formula & space group & system & theory & remark & result & experimental value \\
\hline
RuCuAl$_4$ & #139 & silver at the ruthenium position (Ag$_{Ru}$), on 1 of 4 sublattice sites & r2SCAN+rVV10 & - & density of states within about 0.4 eV of the Fermi level 0.368 states/eV per atom & - \\
Sc$_3$Rh$_2$In$_4$ & #174 & - & N12 & - & density of states within about 0.4 eV of the Fermi level 0.558 states/eV per atom & - \\
UGa$_3$ & #221 & - & r2SCAN & - & density of states within about 0.4 eV of the Fermi level 0.467 states/eV per atom; largest spin moment on one atom 2.333 μB & ordered moment 0.95 μB (Cu3Au type, for U, 27 K, neutron diffraction) \\
CaCo$_2$SiGe & #107 & indium at the germanium position (In$_{Ge}$), doped with 20% indium & HSE06 & - & density of states within about 0.4 eV of the Fermi level 0.241 states/eV per atom & - \\
Ag9In2Ga & P4/mmm & neutral In interstitial, 24-atom cell & HSE06 & doubtful & density of states within about 0.4 eV of the Fermi level 0.229 states/eV per atom & - \\
Nb$_2$Mo$_3$N$_5$ & #187 & carbon at the nitrogen position (C$_{N}$) (site 3 of 3), on 1 of 20 sublattice sites & HSE06 & - & density of states within about 0.4 eV of the Fermi level 0.347 states/eV per atom & - \\
Zr3Zn3N & Fd-3m & Cd substituting for Zr, 1 in 12 & r2SCAN+SOC & - & density of states within about 0.4 eV of the Fermi level 0.539 states/eV per atom & - \\
RuGa$_2$Al$_6$ & #157 & - & r2SCAN-L & - & density of states within about 0.4 eV of the Fermi level 0.276 states/eV per atom & - \\
Ta$_2$WSe$_4$Te$_2$ & #156 & - & LDA & doubtful: the cell's symmetry or starting geometry may have kept it from a lower structure & density of states within about 0.4 eV of the Fermi level 0.599 states/eV per atom & - \\
MgSc$_2$Ru$_4$Al & #123 & silicon at the aluminum position (Si$_{Al}$), on 1 of 4 sublattice sites & PBEsol & - & density of states within about 0.4 eV of the Fermi level 0.960 states/eV per atom & - \\
RbYbO$_2$ & #166 & - & HSE06 & - & density of states within about 0.4 eV of the Fermi level 0.507 states/eV per atom & - \\
beta-niobium subcarbide & - & arsenic at the niobium position (As$_{Nb}$), on 1 of 18 sublattice sites & PBEsol & - & density of states within about 0.4 eV of the Fermi level 0.469 states/eV per atom & - \\
Zr$_2$Nb$_3$Fe & #166 & - & PBEsol & - & density of states within about 0.4 eV of the Fermi level 0.940 states/eV per atom & - \\
Ba2IrAgN & P4/mmm & P substituting for N, 1 in 6 & LDA & - & density of states within about 0.4 eV of the Fermi level 0.408 states/eV per atom & - \\
HfAgGe2 & P4/nmm & - & AM05 & - & density of states within about 0.4 eV of the Fermi level 0.406 states/eV per atom & - \\
Cs$_2$TaBr$_2$I$_4$ & #12 & rubidium at the cesium position (Rb$_{Cs}$), on 1 of 8 sublattice sites & WC & - & density of states within about 0.4 eV of the Fermi level 0.753 states/eV per atom & - \\
Sc$_2$Pt$_8$As & #123 & neutral platinum vacancy (V$_{Pt}$) (site 2 of 3), periodic cell with 33 atoms & PBEsol & - & density of states within about 0.4 eV of the Fermi level 0.382 states/eV per atom & - \\
BaPt$_2$Zn$_4$ & #136 & palladium at the platinum position (Pd$_{Pt}$), on 1 of 8 sublattice sites & LDA & - & density of states within about 0.4 eV of the Fermi level 0.298 states/eV per atom & - \\
Sc3In & Pm-3m & Sn substituting for In, 1 in 8 & TPSS & - & density of states within about 0.4 eV of the Fermi level 1.435 states/eV per atom & - \\
Ta$_2$Si (ditantalum silicide) & #140 & nickel at the tantalum position (Ni$_{Ta}$), on 1 of 16 sublattice sites & HSE06 & - & density of states within about 0.4 eV of the Fermi level 0.415 states/eV per atom & - \\
TiAl3-type VPd$_3$ & - & titanium at the vanadium position (Ti$_{V}$), on 1 of 8 sublattice sites & PBEsol & doubtful & density of states within about 0.4 eV of the Fermi level 0.836 states/eV per atom; spin polarisation near the Fermi level 4.76 %; net spin moment of the cell 0.371 μB; largest spin moment on one atom 0.821 μB & - \\
Ti$_6$Mo$_2$AlCo$_3$ & #65 & - & optPBE-vdW & - & density of states within about 0.4 eV of the Fermi level 0.848 states/eV per atom; spin polarisation near the Fermi level 6.44 %; largest spin moment on one atom 0.544 μB & - \\
Cu$_3$Nb$_2$O$_8$ & #2 & iridium at the copper position (Ir$_{Cu}$) (site 1 of 2), on 1 of 6 sublattice sites & PBEsol & not the ground state; doubtful: the moment doesn't fit the electron count, so bands are partly filled on this k-mesh & density of states within about 0.4 eV of the Fermi level 0.395 states/eV per atom; spin polarisation near the Fermi level -41.14 %; net spin moment of the cell 3.837 μB; largest spin moment on one atom 0.547 μB & - \\
La5Ag3 & P4/mmm & Hf substituting for La (next to 8 Ag and 6 La), 1 in 20 & r2SCAN & - & density of states within about 0.4 eV of the Fermi level 1.131 states/eV per atom & - \\